Simulation summary

formula & symmetry & case & functional & mean atomic volume [Å³ per atom] \\
\hline
Ca3Cd2As4 & C2/m & - & GAM & 26 \\
MgWRh2 & P4/mmm & (100) in-plane biaxial strain of +4.5% & GGA-PBEsol & 16 \\